PtLaP (P6₃/mmc, #194) (spin-unpolarized) was studied in DFT-r2SCAN, where its formation enthalpy equals -1.55 eV per atom.
TiCaLi₂O₄ (Pmn2₁, #31) was studied in r2SCAN+U, where its formation enthalpy equals -2.94 eV per atom.
NaCo2O4 (Pmma) was studied in r2SCAN+U, where its formation enthalpy equals -1.31 eV per atom.
Within DFT-r2SCAN, VWB4 (P63mc) is found to have a formation enthalpy of -0.54 eV per atom.